Calculated properties

r2SCAN on r2SCAN+rVV10 geometries predicts that a surface W atom (bonded to 10 W, and to O of the adsorbate; 0.1 Å above the adsorbate-free surface's top heavy atom; one of 3 alike) beside intact adsorbed CF3COOH on clean W(110) (adsorption density 0.88 nm⁻²) has a Bader atomic charge q(W) in the electronic ground state of 0.23 e and a Bader atomic charge q(W) in the core-hole final state, hole charge counted of -0.33 e.